First-principles data

compound  space group  system  method  remark  result
Ba2RhPdSn4  Amm2  +3% biaxial strain in the (100) plane  MN15-L  doubtful: the k-mesh, or the interpolation on it, may be too coarse  DOS near EF (about ±0.2 eV) 0.475 states/eV per atom
infinite-layer CuSrO2  P4/mmm, #123  at p = 2 GPa  DFT-PBEsol  -  DOS near EF (about ±0.2 eV) 0.176 states/eV per atom; average band velocity magnitude at EF 6.794 10⁵ m/s
copper germanium sulfide  Imm2, #44  -  r2SCAN-L  -  DOS near EF (about ±0.2 eV) 0.078 states/eV per atom
Al2AgSe4  P-42m, #111  -  DFT-PBEsol  -  DOS near EF (about ±0.2 eV) 0.483 states/eV per atom; shear modulus (VRH average) 13.64 GPa; aggregate Young's modulus Y (VRH) 36.67 GPa; elastic stiffness c11 56.16 GPa; elastic stiffness c12 43.56 GPa; elastic stiffness c13 25.80 GPa
MgAuY2  Fm-3m, #225  (111) biaxial strain, ε∥ = +2%, ε⊥ = 0  SCAN  -  DOS near EF (about ±0.2 eV) 0.701 states/eV per atom; average band velocity magnitude at EF 4.139 10⁵ m/s
NbSiSe  P4/nmm, #129  -  DFT (LDA)  -  DOS near EF (about ±0.2 eV) 0.448 states/eV per atom
CuCoW2Nb4  R-3m, #166  -  DFT-HSE06  -  DOS near EF (about ±0.2 eV) 0.502 states/eV per atom; electron spin polarization in an energy window around EF 18.79 %; max. atomic spin moment ms 1.926 μ_B
Ni2ZrSi2  I4/mmm, #139  (100) plane strained biaxially by -1%  DFT-r2SCAN  -  DOS near EF (about ±0.2 eV) 0.527 states/eV per atom; strain energy 2.751 meV atom⁻¹; average in-plane stress (tensile positive) -3.358 GPa
PdF3  R-3c  +1.2% biaxial strain in the (10-10) plane  DFT-r2SCAN  -  DOS near EF (about ±0.2 eV) 0.572 states/eV per atom; strain energy 0.519 meV atom⁻¹; average in-plane stress (tensile positive) 0.906 GPa
ScIrCo2  P4/mmm  on the lattice of ScIrRh2  LAK  -  DOS near EF (about ±0.2 eV) 0.518 states/eV per atom; average band velocity magnitude at EF 3.827 10⁵ m/s; electron spin polarization in an energy window around EF -55.66 %; max. atomic spin moment ms 2.014 μ_B
Al3CoRh2  Cmmm, #65  -  BEEF-vdW  -  DOS near EF (about ±0.2 eV) 0.364 states/eV per atom
Ru2CoY2  Immm, #71  -  DFT-PBEsol  -  DOS near EF (about ±0.2 eV) 0.781 states/eV per atom; electron spin polarization in an energy window around EF -20.51 %; shear modulus (VRH average) 39.55 GPa; aggregate Young's modulus Y (VRH) 107.7 GPa; max. atomic spin moment ms 1.030 μ_B; Hill-averaged Poisson ratio 0.361
VPd6In  P4/mmm  at 2.5 GPa  DFT-HSE06  -  DOS near EF (about ±0.2 eV) 0.298 states/eV per atom; electron spin polarization in an energy window around EF 44.59 %; max. atomic spin moment ms 1.415 μ_B
Hf2Ti2Mn3Ir  Pmmm  +0.8% biaxial strain in the (100) plane  DFT-r2SCAN  doubtful  DOS near EF (about ±0.2 eV) 0.655 states/eV per atom; electron spin polarization in an energy window around EF -73.08 %; max. atomic spin moment ms 1.170 μ_B
Ni5Ir  Cmmm, #65  -  rMS-RPBEl  -  DOS near EF (about ±0.2 eV) 1.318 states/eV per atom; electron spin polarization in an energy window around EF -51.68 %; max. atomic spin moment ms 0.765 μ_B
CoHf6Te2  P-62m, #189  in the Hf6CoSe2 lattice  OFR2  -  DOS near EF (about ±0.2 eV) 0.491 states/eV per atom
AlSrB2O6  R-3, #148  at p = 4 GPa  DFT-r2SCAN  -  DOS near EF (about ±0.2 eV) 0.774 states/eV per atom
Zr5S4  I4/m, #87  (001) plane strained biaxially by +1.5%  r2SCAN-L  -  DOS near EF (about ±0.2 eV) 0.745 states/eV per atom
La2Pd3CuGa4  P-4m2  -  DFT-r2SCAN  doubtful  DOS near EF (about ±0.2 eV) 0.595 states/eV per atom
Ag5Y  C2/m, #12  in the ScAg5 lattice  DFT-r2SCAN  -  DOS near EF (about ±0.2 eV) 0.420 states/eV per atom; shear modulus (VRH average) 26.87 GPa; aggregate Young's modulus Y (VRH) 75.04 GPa; Hill-averaged Poisson ratio 0.396; vL (polycrystal) 4.012 km s⁻¹; polycrystalline transverse sound velocity 1.663 km s⁻¹
CoRu7  Fm-3m, #225  (001) plane strained biaxially by +1.6%  DFT (LDA)  -  DOS near EF (about ±0.2 eV) 1.059 states/eV per atom; strain energy 11.28 meV atom⁻¹; average in-plane stress (tensile positive) 8.709 GPa
InGaSe3  P63/mmc  on the lattice of InGaS3  DFT-PBEsol  -  DOS near EF (about ±0.2 eV) 0.043 states/eV per atom
Nb3ScC2P2  P3m1, #156  under uniaxial strain of +1% in the [1-100] direction, other dimensions fixed  DFT-r2SCAN  -  DOS near EF (about ±0.2 eV) 0.220 states/eV per atom; strain energy 1.481 meV atom⁻¹; tension-positive uniaxial stress 3.373 GPa
Fe4CoPd3  P4/mmm  -  DFT-PBEsol  -  DOS near EF (about ±0.2 eV) 0.771 states/eV per atom; electron spin polarization in an energy window around EF -63.95 %; max. atomic spin moment ms 2.971 μ_B
GaMnCu2  Fm-3m, #225  -  DFT-PBEsol  -  DOS near EF (about ±0.2 eV) 0.329 states/eV per atom; average band velocity magnitude at EF 7.535 10⁵ m/s; electron spin polarization in an energy window around EF 1.99 %; shear modulus (VRH average) 37.41 GPa; aggregate Young's modulus Y (VRH) 103.3 GPa; elastic stiffness c11 151.0 GPa
MgGaZn2  Pmma, #51  -  HISS  -  DOS near EF (about ±0.2 eV) 0.260 states/eV per atom
In2Au6Ni  C2/m, #12  -  DFT-r2SCAN  -  DOS near EF (about ±0.2 eV) 0.344 states/eV per atom
Al7Cd  Fm-3m, #225  -  GAM  doubtful  DOS near EF (about ±0.2 eV) 0.329 states/eV per atom
Al2NiTi  P4/mmm, #123  -  DFT (LDA)  -  DOS near EF (about ±0.2 eV) 0.495 states/eV per atom; average band velocity magnitude at EF 4.021 10⁵ m/s
Zr6AgZn  Pm-3  -  OFR2  -  DOS near EF (about ±0.2 eV) 1.158 states/eV per atom
Ti4CrN4  I4/m  -  BEEF-vdW  -  DOS near EF (about ±0.2 eV) 0.414 states/eV per atom; electron spin polarization in an energy window around EF -19.41 %; max. atomic spin moment ms 1.279 μ_B
CuNi4Pt3  I4/mmm, #139  -  HISS  -  DOS near EF (about ±0.2 eV) 0.335 states/eV per atom; electron spin polarization in an energy window around EF -28.24 %; max. atomic spin moment ms 0.963 μ_B